a dielectric-dependent hybrid+SOC run on β-In0.5Al0.5GaO3/β-In0.25Al0.75GaO3 heterojunction on a (−201) β-In0.25Al0.75GaO3 substrate (remark: this method failed a lab check: barrier for holes) finished: valence band offset ΔEv (positive if lower in β-In0.25Al0.75GaO3) = 0.327 eV
a dielectric-dependent hybrid+SOC run on LaGa0.5Al0.5O3/NaTaO3 heterojunction on a (001) NaTaO3 substrate finished: valence band offset ΔEv (positive if lower in NaTaO3) = 0.314 eV, theoretical band gap of LaGa0.5Al0.5O3 = 5.70 eV, theoretical band gap of NaTaO3 = 4.48 eV
a dielectric-dependent hybrid+SOC run on β-Al1.25In0.25Ga0.5O3/β-AlGaO3 heterojunction on a (001) β-Ga2O3 substrate (remark: this method failed a lab check: barrier for holes) finished: valence band offset ΔEv (positive if lower in β-AlGaO3) = -0.105 eV
HSE06+SOC run on Ga0.125Al0.875As/Cd0.4375Zn0.5625S heterojunction on a (110) Ge substrate finished: valence band offset ΔEv (positive if lower in Cd0.4375Zn0.5625S) = 1.16 eV, theoretical band gap of Ga0.125Al0.875As = 1.96 eV, theoretical band gap of Cd0.4375Zn0.5625S = 2.56 eV
HSE06+SOC run on Zn0.6875Mg0.3125O/ZnO heterojunction on a (0001) ZnO substrate (remark: this method failed a lab check: barrier for holes) finished: valence band offset ΔEv (positive if lower in ZnO) = -0.242 eV
a dielectric-dependent hybrid+SOC run on β-Ga1.5In0.5O3/β-In0.5Al0.5GaO3 heterojunction on a (010) β-In0.5Al0.5GaO3 substrate (remark: this method failed a lab check: barrier for holes) finished: valence band offset ΔEv (positive if lower in β-In0.5Al0.5GaO3) = -0.130 eV
HSE06+SOC run on Ge/In0.375Al0.25Ga0.375As0.5625P0.4375 on In0.25Al0.75As(110) finished: valence band offset ΔEv (positive if lower in In0.375Al0.25Ga0.375As0.5625P0.4375) = 0.912 eV, theoretical band gap of Ge = 0.291 eV, theoretical band gap of In0.375Al0.25Ga0.375As0.5625P0.4375 = 1.53 eV
a dielectric-dependent hybrid+SOC run on SrHfO3/KNbO3 on SrHfO3(001) finished: valence band offset ΔEv (positive if lower in KNbO3) = -0.729 eV, theoretical band gap of SrHfO3 = 6.44 eV, theoretical band gap of KNbO3 = 2.72 eV
HSE06+SOC run on Hg0.4375Cd0.5625Se0.375Te0.625/InP0.125Sb0.875 on Cd0.4375Mg0.5625Te(110) (remark: a layer has next to no gap) finished: valence band offset ΔEv (positive if lower in InP0.125Sb0.875) = -0.506 eV, theoretical band gap of Hg0.4375Cd0.5625Se0.375Te0.625 = 0.328 eV, theoretical band gap of InP0.125Sb0.875 = -0.00384 eV
HSE06+SOC run on ZnTe/Al0.4375Ga0.5625As0.3125Sb0.6875 on Hg0.25Mg0.75Se(110) finished: valence band offset ΔEv (positive if lower in Al0.4375Ga0.5625As0.3125Sb0.6875) = -0.408 eV, theoretical band gap of ZnTe = 2.02 eV, theoretical band gap of Al0.4375Ga0.5625As0.3125Sb0.6875 = 1.16 eV
a dielectric-dependent hybrid+SOC run on BiScO3/PbZrO3 on LaInO3(001) finished: valence band offset ΔEv (positive if lower in PbZrO3) = -0.229 eV, theoretical band gap of BiScO3 = 3.42 eV, theoretical band gap of PbZrO3 = 3.54 eV
HSE06+SOC run on Ga0.8125Al0.1875N/Ga0.0625Al0.9375N heterojunction on a (0001) Ga0.8125Al0.1875N substrate (remark: this method failed a lab check: barrier for holes) finished: valence band offset ΔEv (positive if lower in Ga0.0625Al0.9375N) = 0.404 eV
a dielectric-dependent hybrid+SOC run on SrZrO3/PbSnO3 heterojunction on a (001) PbSnO3 substrate finished: valence band offset ΔEv (positive if lower in PbSnO3) = -1.04 eV, theoretical band gap of SrZrO3 = 5.91 eV, theoretical band gap of PbSnO3 = 3.00 eV
a dielectric-dependent hybrid+SOC run on β-Al0.75In0.25GaO3/β-AlIn0.5Ga0.5O3 on β-Ga2O3(010) (remark: this method failed a lab check: barrier for holes) finished: valence band offset ΔEv (positive if lower in β-AlIn0.5Ga0.5O3) = 0.0659 eV
a dielectric-dependent hybrid+SOC run on SrZrO3/PbSnO3 heterojunction on a (001) KNbO3 substrate finished: valence band offset ΔEv (positive if lower in PbSnO3) = -0.942 eV, theoretical band gap of SrZrO3 = 5.90 eV, theoretical band gap of PbSnO3 = 3.18 eV
HSE06+SOC run on Al0.875In0.125N/GaN heterojunction on a (10−10) GaN substrate (remark: this method failed a lab check: barrier for holes) finished: valence band offset ΔEv (positive if lower in GaN) = -0.403 eV
HSE06+SOC run on ZnO/Mg0.125Cd0.0625Zn0.8125O on ZnO(10−10) (remark: this method failed a lab check: barrier for holes) finished: valence band offset ΔEv (positive if lower in Mg0.125Cd0.0625Zn0.8125O) = 0.0673 eV
a dielectric-dependent hybrid+SOC run on CaHfO3/KNbO3 on KNbO3(001) finished: valence band offset ΔEv (positive if lower in KNbO3) = -0.471 eV, theoretical band gap of CaHfO3 = 6.68 eV, theoretical band gap of KNbO3 = 2.89 eV
a dielectric-dependent hybrid+SOC run on β-Ga1.75In0.25O3/β-In0.5Al0.5GaO3 heterojunction on a (010) β-In0.5Al0.5GaO3 substrate (remark: this method failed a lab check: barrier for holes) finished: valence band offset ΔEv (positive if lower in β-In0.5Al0.5GaO3) = -0.197 eV
HSE06+SOC run on GaN/In0.1875Al0.3125Ga0.5N heterojunction on a (0001) GaN substrate (remark: this method failed a lab check: barrier for holes) finished: valence band offset ΔEv (positive if lower in In0.1875Al0.3125Ga0.5N) = -0.0147 eV
a dielectric-dependent hybrid+SOC run on La0.5Bi0.5Ga0.5Y0.5O3/KTaO3 on KTaO3(001) finished: valence band offset ΔEv (positive if lower in KTaO3) = 0.939 eV, theoretical band gap of La0.5Bi0.5Ga0.5Y0.5O3 = 3.93 eV, theoretical band gap of KTaO3 = 3.77 eV
a dielectric-dependent hybrid+SOC run on SrZrO3/K0.5Na0.5Ta0.5Nb0.5O3 on KNbO3(001) finished: valence band offset ΔEv (positive if lower in K0.5Na0.5Ta0.5Nb0.5O3) = -0.421 eV, theoretical band gap of SrZrO3 = 5.90 eV, theoretical band gap of K0.5Na0.5Ta0.5Nb0.5O3 = 3.35 eV
HSE06+SOC run on Ga0.8125Al0.1875N/Ga0.125Al0.875N heterojunction on a (0001) Ga0.8125Al0.1875N substrate (remark: this method failed a lab check: barrier for holes) finished: valence band offset ΔEv (positive if lower in Ga0.125Al0.875N) = 0.389 eV
HSE06+SOC run on AlN/In0.1875Al0.6875Ga0.125N heterojunction on a (10−10) Al0.5625Ga0.4375N substrate (remark: this method failed a lab check: barrier for holes) finished: valence band offset ΔEv (positive if lower in In0.1875Al0.6875Ga0.125N) = -0.486 eV
a dielectric-dependent hybrid+SOC run on β-In0.25Ga1.75O3/β-In0.5Ga1.5O3 on β-In0.5Ga1.5O3(010) (remark: this method failed a lab check: barrier for holes) finished: valence band offset ΔEv (positive if lower in β-In0.5Ga1.5O3) = -0.0163 eV
a dielectric-dependent hybrid+SOC run on KTa0.5Sb0.5O3/SrSnO3 on CaZr0.75Ti0.25O3(001) finished: valence band offset ΔEv (positive if lower in SrSnO3) = 0.0537 eV, theoretical band gap of KTa0.5Sb0.5O3 = 5.15 eV, theoretical band gap of SrSnO3 = 4.50 eV
a dielectric-dependent hybrid+SOC run on La0.5Y0.5ScO3/CaHf0.75Ge0.25O3 on SrTiO3(001) finished: valence band offset ΔEv (positive if lower in CaHf0.75Ge0.25O3) = 0.507 eV, theoretical band gap of La0.5Y0.5ScO3 = 6.37 eV, theoretical band gap of CaHf0.75Ge0.25O3 = 6.53 eV
a dielectric-dependent hybrid+SOC run on PbTiO3/KNbO3 heterojunction on a (001) K0.5Na0.5TaO3 substrate finished: valence band offset ΔEv (positive if lower in KNbO3) = 1.02 eV, theoretical band gap of PbTiO3 = 2.47 eV, theoretical band gap of KNbO3 = 2.96 eV
HSE06+SOC run on Al0.1875Ga0.8125N/In0.25Al0.6875Ga0.0625N on Al0.1875Ga0.8125N(10−10) (remark: this method failed a lab check: barrier for holes) finished: valence band offset ΔEv (positive if lower in In0.25Al0.6875Ga0.0625N) = 0.198 eV
HSE06+SOC run on Ge/Al0.25In0.75P heterojunction on a (110) GaAs substrate finished: valence band offset ΔEv (positive if lower in Al0.25In0.75P) = 0.991 eV, theoretical band gap of Ge = 0.711 eV, theoretical band gap of Al0.25In0.75P = 1.93 eV
a dielectric-dependent hybrid+SOC run on PbZrO3/Pb0.5Ba0.5ZrO3 heterojunction on a (001) Pb0.5Ba0.5ZrO3 substrate finished: valence band offset ΔEv (positive if lower in Pb0.5Ba0.5ZrO3) = 0.468 eV, theoretical band gap of PbZrO3 = 3.23 eV, theoretical band gap of Pb0.5Ba0.5ZrO3 = 4.50 eV
a dielectric-dependent hybrid+SOC run on BaGe0.5Sn0.5O3/LaScO3 heterojunction on a (001) BaGe0.5Sn0.5O3 substrate finished: valence band offset ΔEv (positive if lower in LaScO3) = -0.305 eV, theoretical band gap of BaGe0.5Sn0.5O3 = 2.04 eV, theoretical band gap of LaScO3 = 6.18 eV